{"compound": "oxygen vacancy (V_O) in amorphous tin zinc oxide with Sn:Zn = 1:2", "system": "avg. over sites", "method": "HISS", "remark": "a learned potential made the glass; not checked against measurements; some of its traps are shallow in r2SCAN, and may ionise in a larger cell", "(+2/0) CTL below the CBM [eV]": 0.30, "energy of the conduction band minimum relative to the (+2/0) transition level, after any downhill hop at each charge [eV]": 0.22, "depth of the +2/0 charge-transition level below the conduction-band minimum, same site for both charge states [eV]": 0.49}
{"compound": "Sb on B's site beside an adatom of H in free-standing monolayer h-BN", "method": "hybrid DFT (HSE06)", "remark": "the conduction band edge is a weakly bound state; such values missed their lab check", "donor ionization energy (+1/0) [eV]": 4.07, "(0/-1) CTL below the CBM [eV]": 1.22}